| Formula | Space group | Method | Result |
|---|---|---|---|
| TlSrI3 | No. 161 | DFT (PBE) | volume 49.3 Å³ per atom |
| Cs3Pb4O6 | No. 146 | DFT (r2SCAN) | formation energy -1.23 eV per atom |